Calculated properties

amorphous 4:1:1 indium-gallium-zinc oxide, O atom (bonded to 2 In and 1 Ga; 1.66 Å from the defect) at interstitial H (charge +1; as a hydroxyl; nearest metals In at 2.7 Å, In at 2.8 Å, In at 2.9 Å, In at 3.0 Å and In at 3.1 Å) / r²SCAN (remark: not checked against measurements; a learned potential made the glass; includes a lasting rearrangement of the glass; without the cell's charged background, about 0.2 eV higher per unit of positive charge; with the core hole its sign may differ) / initial-state chemical shift of the O 1s binding energy from its mean in the defect-free film: -0.16 eV / ΔEB(O 1s, initial state) with respect to the same site in the defect-free cell: 0.27 eV
bare β-Ga2O3(010), reaction Ga(CH3COO)3* + 3 H* (on O) → Ga vacancy holding 3 H + Ga(CH3COO)3(g) at a top Ga atom (originally bonded to 3 O), 1.37 nm² cell / rev-vdW-DF2//r2SCAN+rVV10 (remark: not checked against measurements; a state may be metastable; the surface is metastable, as it has a lower form) / energy required for desorption of the etch product: 4.30 eV
orthorhombic Au₂PbP₂ (Cmcm), r²SCAN meta-GGA geometry, axes labelled b, c, a from longest to shortest / r²SCAN / product of bulk resistivity and electron mean free path for current along a, with constant mean free path: 13.1 ×10⁻¹⁶ Ω m² / b-axis ρ₀λ figure of merit in the constant-mean-free-path approximation: 19.3 ×10⁻¹⁶ Ω m² / ρ₀λ product along c (constant mean free path approximation): 16.2 ×10⁻¹⁶ Ω m² / resistivity scaling figure of merit ρλ (constant-λ approximation, from orientation-averaged σ): 15.8 ×10⁻¹⁶ Ω m²
Sn_4 on clean α-Al₂O₃(0001), most stable cluster geometry obtained, surface reaction not included / rev-vdW-DF2 (remark: the same calculation in r2SCAN+rVV10 missed its lab check; the program warned about an electronic state; the flat form isn't level) / mean adsorption energy per atom relative to free atoms (positive = exothermic): 2.94 eV
monoclinic HfO2 (P21/c), C on O's site next to Si on Hf's site, charge +1, spin 1/2, on the O site with 4 Hf at a mean 2.20 Å, about C1 symmetry / DD-PBE0 on HSE06 geometries (remark: this charge is never the stable one) / total spin population on the C atoms: 0.73 electrons / total spin population on the Hf atoms: 0.04 electrons / total spin population on the O atoms: 0.21 electrons / total spin population on the Si atoms: 0.02 electrons
splitting of chemisorbed SiCl₂I into adsorbed SiClI and a chlorine adatom on Si-terminated C54-type TiSi₂(111) / harmonic transition-state theory on rev-vdW-DF2 (remark: this method missed its lab check on barriers) / log10 of the forward rate coefficient in s⁻¹ at 200 °C: 10.0 / log10 of the forward rate coefficient in s⁻¹ at 300 °C: 10.5 / log10 of the forward rate coefficient in s⁻¹ at 400 °C: 10.8 / base-10 logarithm of the per-site reverse rate constant in s⁻¹ at 300 °C and unit coverages: 11.0
homogeneous gas-phase protolytic reaction between MoO₂Cl₂ and H₂O₂ producing MoO₂(OOH)Cl and HCl / PBE0-D3(BJ)//ωB97X-D3(BJ) (remark: the same calculation in ωB97M-V missed its lab check on transition metals' reaction enthalpies) / enthalpy change of the reaction at 298 K: 17.1 kJ/mol
Al(CH₃)ClI(a) → Al(CH₃)I(a) + Cl(a) on the Al-terminated (001) face of θ-CuAl₂ / r2SCAN+rVV10//rev-vdW-DF2 (remark: the same calculation in rev-vdW-DF2 missed its lab check) / activation energy from the adsorbed reactant: 0.41 eV / apparent activation energy relative to the gas-phase reactant: -1.39 eV
In-doped layered hexagonal Al₀.₇₅Sc₀.₂₅N (2.08% of cation sites, layers held flat), σ = 0, single SQS configuration, Al₃₅Sc₁₂InN₄₈ / LDA (remark: not checked against measurements) / a-axis lattice constant: 3.384 Å / c: 4.218 Å
TiO₂ in the rutile structure with Hf occupying 1 of the Ti sites in 8 formula units, P-1 film in (101) orientation, in-plane lattice locked to RuO₂, ideal rutile coordinate system, one domain, fixed cell at 0 K / LDA (remark: the same calculation in r2SCAN+rVV10 missed its lab check; a very soft mode makes the permittivity uncertain normal to the film; for one orientation of the dopants; undoped rutile TiO2 comes out much too soft) / smallest eigenvalue of the static dielectric tensor: 99.4 / intermediate principal static relative permittivity: 145 / largest eigenvalue of the static dielectric tensor: 510
AlH₃I surface species on an Al₃Ti(110) slab with aluminum termination / RPBE//rev-vdW-DF2 (remark: the same calculation in rev-vdW-DF2 missed its lab check; some starts fell apart, so it may be short-lived) / E_form (ref. Al(s), HI(g), H₂(g)): -1.48 eV
vacuum-separated HfO₂ (-111) slab containing 6 cation layers and constructed from the monoclinic structure (space group P21/c), bare, doped with 1 Si for Hf per 44 Å² cell, dopants in the outermost cation layer / r2SCAN on r2SCAN+rVV10 geometries (remark: the same calculation in r2SCAN+rVV10 missed its lab check) / E_seg(Si) relative to a mid-film site (negative means segregation is preferred): -1.147 eV per Si
the reaction Rh(CH3)F5* + H* → RhF5* + CH4* on Rh(111) / harmonic transition-state theory on RPBE//rev-vdW-DF2 (remark: the saddle is only one stage's, and another may be higher; a much lower path may exist; DFT didn't follow the whole path) / log10 of the forward rate constant in site⁻¹ s⁻¹ at 200 °C and unit coverages: -3.3 / log10 of the forward rate constant in site⁻¹ s⁻¹ at 300 °C and unit coverages: -0.5 / log10 of the forward rate constant in site⁻¹ s⁻¹ at 400 °C and unit coverages: 1.5 / base-10 logarithm of the per-site reverse rate constant in s⁻¹ at 300 °C and unit coverages: -4.4
reactant complex of the gas-phase abstraction Ir(MeCp)(chd) + NH2 → Ir(cyclo[CH2CHCHCHCHCH])(MeCp) + NH3, doublet; chd: 1,3-cyclohexadiene / ωB97X-D3(BJ) / C-H internuclear distance for the bond broken in going from reactants to products: 1.10 Å / bond order (Mayer) of the C–H bond broken on going from reactants to products: 0.92 / distance between the N and H atoms that become bonded in the reaction: 2.57 Å / Mayer bond order of the new N–H bond made by the reaction: 0.00
the gas-phase reaction [Ge(NEtMe)2]2 → 2 Ge(NEtMe)2 / PBE0-D3(BJ) (remark: not checked against measurements) / heat of dissociation at 298 K: 71.3 kJ/mol / reaction entropy change at 298 K, 1 bar: 206 J/(mol K)
gaseous Rh(NMe2)⁺, quartet, cation of: (dimethylamido)rhodium / ωB97X-D3(BJ) (remark: a ground state's spin is unsure) / Rh-N internuclear distance: 1.972 Å
gaseous GaH(PH3), name: hydrido(phosphine)gallium / ωB97M-V//ωB97X-D3(BJ) / change in cation energy upon geometry optimization from the neutral structure: -0.49 eV / anion energy change on optimisation from the neutral molecule's geometry: -0.04 eV
SnO2 (P42/mnm) with H on 3.12% of the O sites (1.7×10²¹ cm⁻³), periodic array of neutral dopants, at the undoped r2SCAN lattice, no spin-orbit coupling / TASK on r2SCAN geometries (remark: not checked against measurements) / electron Fermi energy (EF − Ec) from the unperturbed host band structure at the same carrier concentration: 1.494 eV / electronic density of states at EF from the undoped band structure, rigidly filled with the same number of conduction electrons: 2.3e+21 per eV per cm³
the aqueous cleavage of the Zn-O bond of Zn(OH)(H2O)2-OZn(OH)(H2O)2 (a cluster model of an oxide of In, Ga, Zn or Sn, such as IGZO or ITO) by H3PO4, 3 further explicit waters, etchant at 1 mol/L, a path on which the metal first binds the new group / PBE0-D3(BJ)/SMD//B3LYP-D4 (remark: this method missed its lab check; the metal has fewer neighbors than in many solids, so may react far more easily than its film; the metal may hold too few waters; ωB97M-V's barriers on metals are below measured ones; forms with a further bridge, which can be much lower, were left out) / Gibbs free energy barrier at 25 °C (largest rise from the reactants or any preceding minimum): 21.7 kJ/mol / decadic logarithm of the Eyring–Polanyi rate per bond in s⁻¹ at 25 °C with etchant at 1 mol dm⁻³: 9.0
Ge(100)-(2×1), with one OH and one H on each dimer, and every OH on the same side of the row, band of the skeletal bend at N bonded to two C and Hf (mixed with the skeletal bend at Hf bonded to three N and O; rock of CH3 bonded to C; 2 modes per cell) at the reacting site after the step O-H* + Hf(NEtMe)4 → O-Hf(NEtMe)3* + HNEtMe, 1.3 nm² cell / GGA-PBEsol (remark: not checked against measurements; the product may have lower forms) / IIR per cell (E ⊥ surface): 3.6 km/mol
O interstitial in amorphous In-Ga-O (In:Ga = 3:1), at a site where it rests at charge 0 as a peroxide ion, with O bonded to In at 2.18 Å, In at 2.20 Å, In at 2.37 Å, and O bonded to Ga at 2.14 Å, In at 2.19 Å / HISS (remark: a learned potential made the glass; not checked against measurements, and a related check on crystals missed; a single hole may be bound too weakly; one site in one model) / trap depth Ec − Et (0/1-): 0.02 eV / trap depth Ec − Et (1-/2-): 1.84 eV / trap level Et − Ev (0/1-): 3.20 eV / trap level Et − Ev (1-/2-): 1.38 eV
gas-phase reaction Y(tBu)3 → YH(tBu)2 + Me2C=CH2 / CCSD(T)//PBE0-D3(BJ) (remark: not checked against measurements) / reaction enthalpy ΔHr at T = 298 K: 93.1 kJ/mol
surface reaction CH₃CHC(O)CHCCHCHCH_ads → CH₃CHC(O)CHCCHCHC_ads + H_ads on single-crystal Ru(0001) / RPBE//rev-vdW-DF2 / activation energy from the adsorbed reactant: 0.29 eV
the reaction HCl* → Cl* + H* on Ir(111) precovered with 5.8 O per nm², 1.03 nm² cell / harmonic transition-state theory on r2SCAN+rVV10//rev-vdW-DF2 (remark: the same calculation in rev-vdW-DF2 missed its lab check on clean surfaces' barriers; any barrier to entering the layer is left out) / decadic logarithm of the reactive sticking coefficient at 300 °C in the absence of blocking by the layer: 0.0